Calculated properties

Within r²SCAN0, Na2Ti6O13 (C2/m) is found to have a computed band gap of 5.82 eV. Experiment gives it a band gap of 3.5 eV (powder).